Computed values

When a 2D form of BiLaO2I2 (P4mm) (3-layer slab) is calculated with r2SCAN+rVV10 (remark: doubtful), the E_vac − E_VBM is 6.76 eV.